First-principles data

ωB97M-V//ωB97X-D3(BJ) run on gas-phase dissociation GeHMe2⁺ → GeMe2⁺ + H (remark: not checked against measurements) finished: ΔE of dissociation at 0 K = 3.38 eV
ωB97M-V//ωB97X-D3(BJ) run on gas-phase dissociation GaMe(dmae)⁺ → Ga(dmae) + CH3⁺, dmae: 2-dimethylaminoethoxo (remark: not checked against measurements) finished: ΔE of dissociation at 0 K = 5.68 eV
ωB97M-V//ωB97X-D3(BJ) run on MoO2Cl⁻(g) → MoOCl(g) + O⁻(g) (remark: not checked against measurements; unsure, as CCSD(T) disagrees; a ground state's spin is unsure) finished: ΔE of dissociation at 0 K = 7.15 eV
ωB97M-V//ωB97X-D3(BJ) run on the gas-phase dissociation PtF3⁻ → PtF2 + F⁻ (remark: not checked against measurements) finished: ΔE of dissociation at 0 K = 2.81 eV